Computed values

platinum silver oxide Pt3AgO (C2/m); r2SCAN; net spin moment 0.00 Bohr magnetons per atom
Th3SeS2 (P-6m2); r2SCAN; computed band gap 0.00 eV
Ca5CAs2 (P21/m); r2SCAN (remark: the magnetic order is undecided); maximum local magnetic moment 0.10 μ_B; saturation magnetisation μ_0M_s 0.00 T; Fermi-level spin polarization magnitude 31 %
rocksalt VC, spin-restricted; r2SCAN; crystal density 5.87 g/cm3; E_coh 6.68 eV per atom; total DOS at the Fermi energy 0.537 per eV per atom [expt.: VC (Fm-3m): density = 5.77 g/cm³ (specific gravity); VC (NaCl type, Fm-3m): cohesive energy = 7.315 eV per atom]
W3Se5S5 (P21); HSE06; computed band gap 1.61 eV
Mg2(CH2O2N)(BO3) (C2); r²SCAN+rVV10; crystal density 2.13 g/cm3; formation energy ΔE_cp relative to the most competing phases 74 meV atom⁻¹; E_coh 5.38 eV per atom
Si3O4 (P2); r2SCAN; crystal density 2.49 g/cm3; formation energy ΔE_cp relative to the most competing phases 73 meV atom⁻¹; E_coh 6.14 eV per atom
copper magnesium nickel oxide CuMgNi2O4 (C2/m); a test of r²SCAN+U's magnetic order (no splitting calculated) (remark: not an altermagnet); mean AM spin splitting at the HSE06 level 0.000 eV